Computed values

MnTcO3 [#161] by r2SCAN+U => calculated density 6.03 g/cm³, energy above the convex hull of competing phases 15 meV atom⁻¹
Cu4HfO4 [#123] by DFT (r2SCAN) => calculated density 7.66 g/cm³, energy above the convex hull of competing phases 254 meV atom⁻¹, cohesive energy 5.06 eV atom⁻¹, density of states at the Fermi energy 0.16 per eV per atom